Calculated properties

transition-state theory with Eckart tunneling on PW6B95-D3(BJ)//ωB97X-D3(BJ) run on the gas-phase reaction Ru(C2H5)Cp(CO) + Si(CH3)(OSiH3)3 → Ru(Si(OSiH3)3)(C2H5)(CH3)Cp(CO), second reactant: a molecular model of a methyl; surface modeled: a low-k organosilicate (remark: not checked against measurements; another of the model's groups binds in the highest saddle, which may lie too low; part of the path wasn't followed, so the barrier may be higher) finished: log10 of the rate constant in cm³ molecule⁻¹ s⁻¹ (100 °C, high-pressure limit) = -26.7, log10 of the rate constant in cm³ molecule⁻¹ s⁻¹ (200 °C, high-pressure limit) = -24.7, log10 of the rate constant in cm³ molecule⁻¹ s⁻¹ (300 °C, high-pressure limit) = -23.4, log10 of the rate constant in cm³ molecule⁻¹ s⁻¹ (400 °C, high-pressure limit) = -22.4
transition-state theory on HSE06-D3(BJ)//r2SCAN+rVV10 run on OH-terminated amorphous SiO₂ (4.1 OH nm⁻²), tricarbonyl(trimethylenemethane)ruthenium adsorbed on a full inhibitor layer of HCOOH (bound by HCOOH + OH* → CHO2* + H2O; 4.1 per nm²), 1.45 nm² supercell (remark: not checked against measurements; one patch of a glass that a learned potential made; the slab has a lower form; with estimated vibrations) finished: log10 of the rate constant of molecular desorption in s⁻¹ (150 °C) = 11.9, log10 of the rate constant of molecular desorption in s⁻¹ (250 °C) = 13.0